First-principles data

According to DFT (PBEsol), tetragonal Al1 Cu1 Ti1 (space group I4mm) has a formation energy of -0.3 eV/atom.